DFT results

r2SCAN meta-GGA gives Bi on Ge's site in amorphous GeO2 (mean over sites) (remark: the same calculation in HSE06 failed its lab check; a learned potential made the glass) an ε(+1/0) − E$_v$ of 1.15 eV, an ε(0/-1) − E$_v$ of 1.70 eV, an ε(-1/-2) − E$_v$ of 5.17 eV and an ε(+1/-1) − E$_v$ of 1.42 eV.
r2SCAN meta-GGA predicts that Nb on the Ga site (NbGa) in Ga$_{40}$O$_{60}$ glass (at.%) (site average) (remark: the same calculation in HSE06 failed its lab check; a learned potential made the glass; only 3 of 6 sites gave a value) has an ε(+1/-1) − E$_v$ of 3.16 eV.
HSE06 hybrid DFT predicts that C on O's site in amorphous Al3O3N (mean over sites) (remark: this method failed its lab check in oxides; a learned potential made the glass) has an ε(-1/-2) − E$_v$ of 2.96 eV, an E$_c$ − ε(-1/-2) of 1.61 eV, an ε(+2/0) − E$_v$ of 2.00 eV, an E$_c$ − ε(+2/0) of 2.57 eV, an ε(+1/-1) − E$_v$ of 2.39 eV and an E$_c$ − ε(+1/-1) of 2.18 eV.
r2SCAN meta-GGA predicts that interstitial O in amorphous In2O3 (mean over sites) (remark: the same calculation in HSE06 failed its lab check; a learned potential made the glass) has an ε(+1/0) − E$_v$ of 0.12 eV, an ε(0/-1) − E$_v$ of 1.55 eV, an ε(-1/-2) − E$_v$ of 0.80 eV and an ε(0/-2) − E$_v$ of 1.17 eV.
r2SCAN meta-GGA gives Sb on the Ti site (SbTi) in Ti$_{33.33}$O$_{66.67}$ glass (at.%) (site average) (remark: the same calculation in HSE06 failed its lab check; a learned potential made the glass) an ε(+1/0) − E$_v$ of 2.87 eV, an ε(0/-1) − E$_v$ of 1.72 eV and an ε(+1/-1) − E$_v$ of 2.30 eV.
HSE06 hybrid DFT gives Cr on Ta's site in amorphous Ta2O5 (mean over sites) (remark: this method failed its lab check; a learned potential made the glass) an ε(+1/0) − E$_v$ of 1.46 eV, an E$_c$ − ε(+1/0) of 3.42 eV, an ε(0/-1) − E$_v$ of 1.92 eV, an E$_c$ − ε(0/-1) of 2.97 eV, an ε(-1/-2) − E$_v$ of 2.28 eV and an E$_c$ − ε(-1/-2) of 2.60 eV.
HSE06 hybrid DFT gives interstitial Ru in amorphous ZrO2 (mean over sites) (remark: this method failed its lab check; a learned potential made the glass) an ε(+4/+3) − E$_v$ of 1.62 eV, an E$_c$ − ε(+4/+3) of 3.59 eV, an ε(+3/+2) − E$_v$ of 2.29 eV, an E$_c$ − ε(+3/+2) of 2.92 eV, an ε(+2/+1) − E$_v$ of 3.38 eV and an E$_c$ − ε(+2/+1) of 1.83 eV.
HSE06 hybrid DFT gives an interstitial H atom (H$_\text{i}$) in La$_{18.18}$Hf$_{18.18}$O$_{63.64}$ glass (at.%) (site average) (remark: this method failed its lab check; a learned potential made the glass; the carrier often lies away from the defect) an ε(+1/0) − E$_v$ of 4.67 eV, an E$_c$ − ε(+1/0) of 0.66 eV, an ε(0/-1) − E$_v$ of 2.55 eV and an E$_c$ − ε(0/-1) of 2.78 eV.
r2SCAN meta-GGA gives Ir on the Si site (IrSi) in N$_{57.14}$Si$_{42.86}$ glass (site average) (remark: the same calculation in HSE06 failed its lab check in oxides; a learned potential made the glass) an ε(+1/0) − E$_v$ of 0.38 eV, an ε(0/-1) − E$_v$ of 1.17 eV, an ε(-1/-2) − E$_v$ of 2.25 eV, an ε(-2/-3) − E$_v$ of 2.62 eV and an ε(-1/-3) − E$_v$ of 2.44 eV.
r2SCAN meta-GGA gives Sn on the Al site (SnAl) in Al$_{25}$Hf$_{12.5}$O$_{62.5}$ glass (at.%) (site average) (remark: the same calculation in HSE06 failed its lab check; a learned potential made the glass) an ε(+1/0) − E$_v$ of 3.20 eV, an ε(0/-1) − E$_v$ of 2.10 eV and an ε(+1/-1) − E$_v$ of 2.65 eV.
HSE06 hybrid DFT predicts that Ti on the Zr site (TiZr) in Zr$_{16.67}$Si$_{16.67}$O$_{66.67}$ glass (at.%) (site average) (remark: this method failed its lab check; a learned potential made the glass) has an ε(+1/0) − E$_v$ of 0.79 eV, an E$_c$ − ε(+1/0) of 4.78 eV, an ε(0/-1) − E$_v$ of 4.40 eV and an E$_c$ − ε(0/-1) of 1.17 eV.
r2SCAN meta-GGA gives Fe on Mg's site in amorphous CaMgSi2O6 (mean over sites) (remark: the same calculation in HSE06 failed its lab check; a learned potential made the glass) an ε(+2/+1) − E$_v$ of -0.26 eV, an ε(+1/0) − E$_v$ of 1.83 eV and an ε(0/-1) − E$_v$ of 4.15 eV.
HSE06 hybrid DFT predicts that W on the Nb site (WNb) in Nb$_{28.57}$O$_{71.43}$ glass (at.%) (site average) (remark: this method failed its lab check; a learned potential made the glass; the carrier often lies away from the defect) has an ε(0/-1) − E$_v$ of 4.01 eV, an E$_c$ − ε(0/-1) of 0.30 eV, an ε(-1/-2) − E$_v$ of 3.92 eV, an E$_c$ − ε(-1/-2) of 0.39 eV, an ε(+1/-1) − E$_v$ of 3.95 eV and an E$_c$ − ε(+1/-1) of 0.37 eV.
r2SCAN meta-GGA gives an interstitial Na atom (Na$_\text{i}$) in La$_{20}$Al$_{20}$O$_{60}$ glass (at.%) (site average) (remark: the same calculation in HSE06 failed its lab check; a learned potential made the glass) an ε(+1/0) − E$_v$ of 3.90 eV.
HSE06 hybrid DFT predicts that substitutional Ir on the In site (Ir_In) in O-In-Ga-Zn glass (14.3 at.% In, 14.3 at.% Ga and 14.3 at.% Zn, balance O) (⟨…⟩ over sites) (remark: this method failed its lab check; a learned potential made the glass) has an ε(+2/+1) − E$_v$ of 1.27 eV, an E$_c$ − ε(+2/+1) of 1.42 eV, an ε(+1/0) − E$_v$ of 2.15 eV and an E$_c$ − ε(+1/0) of 0.54 eV.
HSE06 hybrid DFT gives C on O's site in amorphous MgAl2O4 (mean over sites) (remark: this method failed its lab check; a learned potential made the glass) an ε(+2/+1) − E$_v$ of 2.57 eV, an E$_c$ − ε(+2/+1) of 2.60 eV, an ε(+1/0) − E$_v$ of 3.02 eV, an E$_c$ − ε(+1/0) of 2.16 eV, an ε(0/-1) − E$_v$ of 3.16 eV and an E$_c$ − ε(0/-1) of 2.01 eV.